Calculated properties

monoclinic Nb6C5 (space group C2/m); DFT-r2SCAN; magnetic moment per atom: 0.00 Bohr magnetons per atom
TmZnGe (space group P63/mmc); DFT-r2SCAN (remark: 4f moments left out); magnetic moment per atom: 0.00 Bohr magnetons per atom
Au$_{5}$Pd$_{2}$Ba$_{5}$ (space group C2/m, #12); DFT-r2SCAN; magnetic moment per atom: 0.00 Bohr magnetons per atom
Ge$_{3}$P$_{4}$ (space group P$\bar{4}$3m, #215); r²SCANh; magnetic moment per atom: 0.00 Bohr magnetons per atom
Hf$_{2}$CN$_{4}$ (space group P$\bar{3}$m1, #164); rev-vdW-DF2; magnetic moment per atom: 0.00 Bohr magnetons per atom
Laves phase Bi$_{2}$Rb; r²SCAN+rVV10; magnetic moment per atom: 0.00 Bohr magnetons per atom
In2V2O7 (space group I41md); r²SCAN+U; magnetic moment per atom: 0.18 Bohr magnetons per atom
Zr$_{3}$NaN$_{4}$ (space group Pm$\bar{3}$m, #221); DFT-r2SCAN; magnetic moment per atom: 0.00 Bohr magnetons per atom
Al2BiSb (space group I-42d); r²SCAN+rVV10; magnetic moment per atom: 0.00 Bohr magnetons per atom
Sc7Pd2Te2 (space group Imm2); DFT-r2SCAN (remark: the magnetic order is undecided); magnetic moment per atom: 0.06 Bohr magnetons per atom
Mo$_{4}$Gd$_{2}$O$_{15}$ (space group P$\bar{1}$, #2); DFT-r2SCAN (remark: the magnetic order is undecided); magnetic moment per atom: 0.00 Bohr magnetons per atom
FeLaCaSbO$_{6}$ (space group P2$_{1}$, #4); r²SCAN+U; magnetic moment per atom: 0.00 Bohr magnetons per atom
BiZr$_{5}$ (space group C2/m, #12); DFT-r2SCAN; magnetic moment per atom: 0.00 Bohr magnetons per atom
CrCuSbO$_{6}$ (space group P4$_{2}$nm, #102); r²SCAN+U; magnetic moment per atom: 0.00 Bohr magnetons per atom
Mo$_{2}$ZrN (space group P4/nmm, #129); DFT-r2SCAN; magnetic moment per atom: 0.00 Bohr magnetons per atom
InHg$_{2}$CuSe$_{4}$ (space group I$\bar{4}$, #82); DFT-HSE06; magnetic moment per atom: 0.00 Bohr magnetons per atom
FeSbTe (space group P2$_{1}$/c, #14); r²SCAN+rVV10; magnetic moment per atom: 0.00 Bohr magnetons per atom
Sc9Cd3O2 (space group P-3m1); DFT-r2SCAN (remark: the magnetic order is undecided); magnetic moment per atom: 0.13 Bohr magnetons per atom
Ca$_{5}$Si$_{2}$Sb (space group I4/mcm, #140); DFT-PBEsol; magnetic moment per atom: 0.00 Bohr magnetons per atom
NiGeSb (space group P2$_{1}$/c, #14); r²SCAN+rVV10; magnetic moment per atom: 0.00 Bohr magnetons per atom
CuAu-ordered GaAlAs2 (space group P-4m2); r²SCAN+rVV10; magnetic moment per atom: 0.00 Bohr magnetons per atom
Sr2BiScO6 (space group P21/c); r²SCAN+rVV10; magnetic moment per atom: 0.00 Bohr magnetons per atom
Ta$_{25}$Ba$_{4}$O$_{40}$ (space group P2/m, #10); DFT-r2SCAN; magnetic moment per atom: 0.00 Bohr magnetons per atom
Pb$_{2}$OSe (space group P4/nmm, #129); DFT-r2SCAN; magnetic moment per atom: 0.00 Bohr magnetons per atom